First-principles data

Ga1 In3 Pd1 Pt1 [Pma2], superlattice period 2 + 2 by r2SCAN (remark: doubtful: differences from other cells or methods may come from unequal k-meshes, smearings or other settings) => mean distance from Pd to its 8 nearest neighbours 2.731 Å